Computed values

| crystal | system | theory | remark | Fermi contact term for ⁶⁹Ga [MHz] | b(⁶⁹Ga) (axial hf term, A∥ = a + 2b) [MHz] |
|---|---|---|---|---|---|
| α-GaN | Zn(Ga)–Mn(Ga) center, charge -1, spin 2, about Cs symmetry, nucleus: Ga with 4 N at 1.93 to 1.95 Å, 3.21 Å from the atom with the most spin, mean of 2 alike | DD-PBE0 on HSE06 geometries | the isotropic part lacks core polarization | 14.9 | 0.84 |